At the PBEsol+DMFT level, VCoGe [Pnma] shows a largest lasting moment of a d shell in the paramagnet of 0.388 μB, a largest instantaneous moment of a d shell of 1.956 μB and a mass enhancement of the quasiparticles of 1.454.
At the PBEsol+DMFT level, Hf6VSb2 [P-62m] shows a largest lasting moment of a d shell in the paramagnet of 0.267 μB, a largest instantaneous moment of a d shell of 1.888 μB and a mass enhancement of the quasiparticles of 1.070.
According to PBEsol+DMFT, TiSiP [P4/nmm] has a largest lasting moment of a d shell in the paramagnet of 0.040 μB, a largest instantaneous moment of a d shell of 1.603 μB and a mass enhancement of the quasiparticles of 1.074.
According to PBEsol+DMFT, cubic perovskite potassium manganese trichloride has a largest lasting moment of a d shell in the paramagnet of 4.853 μB and a largest instantaneous moment of a d shell of 4.868 μB.
According to PBEsol+DMFT, AgNiO2 [C2/c] has a largest lasting moment of a d shell in the paramagnet of 1.173 μB, a largest instantaneous moment of a d shell of 1.547 μB and a mass enhancement of the quasiparticles of 4.574.
According to PBEsol+DMFT, ZrNi2Ge [P6_3/mmc] has a largest lasting moment of a d shell in the paramagnet of 0.076 μB, a largest instantaneous moment of a d shell of 1.016 μB and a mass enhancement of the quasiparticles of 1.215.
At the PBEsol+DMFT level, CoTi2S4 [C2/m] (at 2 GPa) shows a largest lasting moment of a d shell in the paramagnet of 0.570 μB, a largest instantaneous moment of a d shell of 1.538 μB and a mass enhancement of the quasiparticles of 1.664.
According to PBEsol+DMFT, CsRbZnFeH6 [P3m1] has a largest lasting moment of a d shell in the paramagnet of 0.058 μB and a largest instantaneous moment of a d shell of 1.302 μB.